Simulation summary

With r2SCAN+U, we obtain for monoclinic strontium cobalt neptunium oxide (SrCoNpO5) (C2/c) a mean Bader charge on strontium atoms of 1.67 e, a mean Bader charge on cobalt atoms of 1.38 e, a mean Bader charge on neptunium atoms of 2.83 e and a mean Bader charge on oxygen atoms of -1.18 e.

With DFT (r2SCAN), we obtain for monoclinic intermetallic Ca3Zn4Ga2 (C2/m) a mean Bader charge on calcium atoms of 1.34 e, a mean Bader charge on zinc atoms of -0.60 e and a mean Bader charge on gallium atoms of -0.80 e.